crystal; space group; system; functional; result
In5Se5Br3; P3m1; -; r2SCAN+rVV10, averaged at 300 K; avg. mh* 3.38 m0
CaIr2In7; I4/mmm; -; r2SCAN meta-GGA; volume 22.8 Å³/atom
omeiite (OsAs2); Pnnm; -; r2SCAN meta-GGA; bulk elastic modulus 181 GPa
SnBrF; Pnma; -; the Bethe-Salpeter equation (on r2SCAN's bands); "Eb^BSE (lowest singlet exciton) 0.342 eV; E(first bright exciton) − E(S1) 0.000 meV; splitting between the lowest singlet and the first non-dark singlet 0.000 meV; total oscillator strength of the lowest bright exciton 0.55 per nm³; oscillator strength of the first bright exciton along its strongest polarization direction 1.7 per nm³"
Hf3Re; Immm; -; GGA-PBEsol; "ρ_calc 15.44 g/cm3; density of states at the Fermi level 0.78 per eV per atom"
VTe4I; P-1; -; r2SCAN+D4; volume 31.9 Å³/atom
Mg3NiPt2Sn3; I-4m2; -; r2SCAN meta-GGA; "ρ_calc 8.07 g/cm3; formation energy ΔEcp relative to the most competing phases 11 meV/atom; cohesion energy 4.00 eV atom⁻¹; density of states at the Fermi level 0.44 per eV per atom"
BaGe3; P63/mmc; -; r2SCAN meta-GGA; "width of the photon-energy range with indefinite permittivity 1.34 eV; chroma √(a*² + b*²) 1; lightness in CIE L*a*b* colour space 77; red–green coordinate a* 0.00; b* value -1; lowest principal plasma energy 2.64 eV"
BaMo2P2; I4/mmm; -; r2SCAN meta-GGA; volume 20.9 Å³/atom
Li4CuH3; R-3m; -; r2SCAN meta-GGA; "lowest principal plasma energy 0.97 eV; solar absorption efficiency of a flat surface 54 %; ratio of the second-largest to the largest principal plasma energy 1"
TlTaO3; Fd-3m; -; r2SCAN meta-GGA; magnetic moment 0.00 Bohr magnetons per atom
CuHgS2; I-42d; -; r2SCAN meta-GGA; "ρ_calc 6.43 g/cm3; formation energy ΔEcp relative to the most competing phases 53 meV/atom; density of states at the Fermi level 0.69 per eV per atom"
LuCdCI; P-3m1; -; r2SCAN+D4; volume 21.9 Å³/atom
AcNbO3; Pm-3m; -; r2SCAN meta-GGA; magnetic moment 0.00 Bohr magnetons per atom
ScNbO3F2; Pc; -; at 0 K, r2SCAN; "max. clamped EO coefficient rij 17.39 pm/V; constant-strain EO figure of merit n³r in the most favorable direction 130.2 pm/V; largest clamped electro-optic figure of merit n³r/ε with ε along the field 12.15 pm/V"
La6InGa; P4/mmm; -; anisotropic Eliashberg theory in PBEsol; Tc (aniso. Eliashberg) 11.3 K
Rb2LiGaF6; R-3m; -; r2SCAN, of the electrons alone, at long wavelengths; "n 1.464; birefringence magnitude 0.001"
CsMoN2; Fd-3m; -; r2SCAN meta-GGA; magnetic moment 0.00 Bohr magnetons per atom
ZnC2N3; P-1; -; r2SCAN meta-GGA; ε∞ 3.67
Sr3ReN4; Fmm2; -; r2SCAN meta-GGA; calculated VBM–CBM gap 0.00 eV
BaCu2Ge2; I4/mmm; -; GGA-PBE; magnetic moment 0.00 Bohr magnetons per atom
NdScNi4; F-43m; -; GGA-PBEsol; "mean linear thermal expansion coefficient at 300 K (full QHA, PBEsol) 13.6 10⁻⁶/K; fraction of the positive thermal expansion canceled by negative-Grüneisen modes at 300 K (PBEsol) 0.0 %"
MgZrF6; Fm-3m; -; r2SCAN meta-GGA; ρ_calc 2.99 g/cm3
BaInPbH; P3m1; element: Ba; r2SCAN, harmonic; single-axis r.m.s. atomic displacement √⟨u²⟩ of Ba at T = 298 K (r2SCAN meta-GGA) 0.127 Å
BaGaSiH; P3m1; -; r2SCAN+rVV10; formation energy per atom -0.55 eV atom⁻¹
ThAsSe; P4/nmm; -; GGA-PBEsol; magnetic moment 0.00 Bohr magnetons per atom
LiNi2Be; Fm-3m; -; GGA-PBEsol; intrinsic resistivity at 300 K 4.8 μΩ-cm
CaLa2S4; I-42d; -; r2SCAN meta-GGA; electronic part of the relative permittivity at the r²SCAN level 6.65
MgTlSb; P-62m; -; r2SCAN meta-GGA; formation energy per atom -0.20 eV atom⁻¹
high-temperature monoclinic bismuth orthophosphate; -; -; r2SCAN meta-GGA; magnetic moment 0.00 Bohr magnetons per atom
TlTaCl6; C2/c; -; r2SCAN+rVV10; "maximum n⁷p²/(ρv) for Brillouin scattering 913.3 10⁻⁹ m² s/kg; mean refractive index change per unit pressure 62.98 10⁻³ per GPa; maximum stress-optic constant C 66.66 per TPa; maximum acousto-optical figure of merit n⁶p²/(ρv³) for longitudinal sound waves 129.5 10⁻¹⁵ s³/kg"
InGeO3; P-31m; -; r2SCAN meta-GGA; magnetic moment 0.00 Bohr magnetons per atom